{"compound": "Co", "space_group": "P63/mmc", "system": "cleavage through a sheet of Si on Co sites in the (0001) plane, 4.78 Si per nm² or 1 per 4 primitive cells of the plane, neutral cell, cut between atomic planes 1.98 Å apart", "method": "r2SCAN+rVV10 on rescaled PBEsol geometries", "remark": "the same calculation in PBEsol missed its lab check", "change in relaxed cleavage energy per silicon atom (energy of segregation from the crystal to the cleaved surface, negative means embrittlement) [eV]": -0.61, "relative change in relaxed W_sep vs. the pure crystal [%]": -9.1}